Computed values

CuCrSe₂ in R3m, no. 160, at p = 10 GPa / r2SCAN+rVV10 / density of states within about 0.2 eV of the Fermi level: 0.059 states/eV per atom / spin polarisation near the Fermi level: 83.01 % / largest spin moment on one atom: 2.924 μB
TaCu in P-6m2 / TM / density of states within about 0.2 eV of the Fermi level: 0.597 states/eV per atom / mean Fermi velocity: 4.832 10⁵ m/s
CdAu2Al in Cm / HISS+SOC / density of states within about 0.2 eV of the Fermi level: 0.201 states/eV per atom / mean Fermi velocity: 12.09 10⁵ m/s
Sc2PAs in R-3m / HSE06 / density of states within about 0.2 eV of the Fermi level: 0.084 states/eV per atom